Computed values

a free-standing (111) film of 2 cation layers cut from polar orthorhombic (Pca21) ZrO2, polar axis c, in-plane lattice relaxed, with areas as cut, bare, faces named by its polarization as cut
functional: r2SCAN+rVV10
remark: not checked against measurements; the film left that phase as it relaxed, and what it became depends on the search
mean bond length of O bound to 3 cations (at the polarization's positive face): 2.15 Å
mean Bader charge of O bound to 3 cations (at the polarization's positive face): -1.34 e
mean bond length of O bound to 4 cations (at the polarization's positive face): 2.20 Å
mean Bader charge of O bound to 4 cations (at the polarization's positive face): -1.34 e

unsupported (2̄01) nanosheet of 10 cation layers taken from the θ polymorph of Al₂O₃ (C2/m), clean slab, indexed to a 11.8 × 2.9 × 5.6 Å bulk cell
functional: r2SCAN+rVV10
remark: not checked against measurements
mean bond length of O bound to 3 cations (at the surface): 1.80 Å
mean Bader charge of O bound to 3 cations (at the surface): -1.65 e

slab model of the orthorhombic Pca21 HfO₂ (001) surface (free-standing, 6 cation layers), [001] polar axis, 1×2 in-plane cell, 3 F⁻ per 52 Å² cell added to the positive side, each paired with one F replacing O on the negative side
functional: r2SCAN+rVV10
remark: not checked against measurements; it may have no barrier to the lower form; only metastable
mean bond length of O bound to 3 cations (at the polarization's negative face): 2.11 Å
mean Bader charge of O bound to 3 cations (at the polarization's negative face): -1.31 e
mean bond length of O bound to 4 cations (at the polarization's negative face): 2.17 Å
mean Bader charge of O bound to 4 cations (at the polarization's negative face): -1.34 e

free-standing (1̄11) slab of monoclinic (P21/c) Hf₀.₅Zr₀.₅O₂ with 5 cation layers, layered Hf/Zr ordering, 4 adsorbed HF per face, 44 Å² surface cell
functional: r2SCAN+rVV10
remark: not checked against measurements; sensitive to the arrangement of H
mean bond length of O bound to 3 cations (at the face with the lower vacuum level): 2.09 Å
mean Bader charge of O bound to 3 cations (at the face with the lower vacuum level): -1.30 e
mean bond length of O bound to 4 cations (at the face with the lower vacuum level): 2.18 Å
mean Bader charge of O bound to 4 cations (at the face with the lower vacuum level): -1.34 e
mean bond length of H2O bound to 1 cation (at the face with the lower vacuum level): 2.31 Å
mean Bader charge of H2O bound to 1 cation (at the face with the lower vacuum level): 0.05 e